LDA gives In2Ge2ScGaTe6 in No. 5 (remark: doubtful: the cell and its end members may not have kept one structure) an enthalpy of mixing ΔH_mix from the Imm2 end members InGeGaTe3 and InGeScTe3 of -5.036 meV atom⁻¹.